DFT results

Formula & Case & Functional & Remark & Binding energy Eb of the titanium 2p3/2 level with respect to the vacuum level of the surface without adsorbates (calibrated to one measured line) [eV] \\
\hline
bare anatase TiO2(101) & surface Ti atom (bonded to 5 O, and to N of the adsorbate; 0.8 Å below the adsorbate-free surface's top heavy atom) beside intact adsorbed N2O, coverage 0.86 per nm² & HSE06 ΔSCF on r2SCAN+rVV10 geometries & its calibration, in a metal, may not carry over; less sure for a transition metal in a compound & 463.63 \\